Calculated properties

the In$_{0.0625}$Al$_{0.875}$Ga$_{0.0625}$N/AlN heterojunction on a (0001) AlN substrate was studied in HSE06 with spin–orbit coupling, where its conduction-band offset (AlN minus In$_{0.0625}$Al$_{0.875}$Ga$_{0.0625}$N) equals 0.560 eV, its calculated band gap E$_{g}$ of In$_{0.0625}$Al$_{0.875}$Ga$_{0.0625}$N equals 4.840 eV and its calculated band gap E$_{g}$ of AlN equals 5.636 eV.